MS0 run on Ti3WHfC5 (R3m), at 6 GPa finished: volume = 10.4 Å³ per atom